Simulation summary

Ta3Al2C(110) (P4_132)/SnO2(110) (P4_2/mnm) interface / r2SCAN+rVV10 / shortest distance across 1.76 Å / interface dipole -1.99 eV
R-3m Bi2Te2S(0001) on P42/nmc HfO2(101) / r2SCAN+rVV10 / work of separation 0.321 J/m² / shortest distance across 3.23 Å / interface dipole -0.210 eV
ML WS2/NbS2 / r2SCAN+rVV10 / unrelaxed work of separation 0.310 J/m² / spacing 3.28 Å / work function of the contact 6.29 eV / change of vacuum level on adding the sheet -0.493 eV
HfSiS(001) (P4/nmm)/BeSe(110) (F-43m) interface / r2SCAN+rVV10 with HSE06 band edges (remark: this method failed a lab check: a barrier's change between two metals on one substrate) / electron barrier 1.90 eV / hole barrier 1.43 eV
V6C5 [#151] / r²SCAN / theoretical band gap 0.00 eV; vs observed: V6C5 (phase not stated): band gap 0 eV (metallic, no gap)
MgS2 [Pa-3] / r²SCAN / shear modulus 42 GPa / Young's modulus 104 GPa
MoSTe/WSe2 heterobilayer / r2SCAN+rVV10 with HSE06 band edges / electron barrier from the lower sheet into the upper 0.207 eV
Au(100) (Fm-3m)/RbCl(100) (Fm-3m) interface / r2SCAN+rVV10 with HSE06 band edges (remark: this method failed a lab check: a barrier's change between two metals on one substrate) / electron barrier 3.12 eV / hole barrier 3.17 eV
Fm-3m YSb(100) on Fddd Ag2SeO4(001) / r2SCAN+rVV10 / shortest distance across 2.27 Å / interface dipole -1.32 eV
LiCl(100) (Fm-3m)/K2S3(010) (Cmc2_1) heterojunction / r2SCAN+rVV10 with HSE06 band edges / valence offset (film less substrate) -3.16 eV / conduction offset (film less substrate) 2.37 eV
junction between Ge and SiGe (53.125% Ge), strained to Si0.5Ge0.5 (001) / HSE06 + spin-orbit coupling / electron barrier from the first layer into the second -0.204 eV / hole barrier from the first layer into the second 0.488 eV / theoretical first layer's gap 0.681 eV / theoretical second layer's gap 0.965 eV
Rh(111) (Fm-3m)/ZnSe(111)A (F-43m) interface / r2SCAN+rVV10 with HSE06 band edges (remark: this method failed a lab check: a barrier's change between two metals on one substrate) / electron barrier 1.45 eV / hole barrier 0.895 eV